Computed values

HSE06 predicts that Sc substituting for Al (Sc(Al)) in alpha-Al2O3 (charge -1, 1 unpaired electron) has a smallest eigenvalue of the on-site force-constant matrix of Sc of 15.6 eV/Å², a middle eigenvalue of the on-site force-constant matrix of Sc of 22.9 eV/Å² and an on-site spring constant k_max of scandium in the direction of greatest stiffness of 25.7 eV/Å².